DFT results

r2SCAN meta-GGA gives the (0001) surface of HgTiO3 (space group R3c) (remark: may be polar) a surface energy of 1.10 J/m2.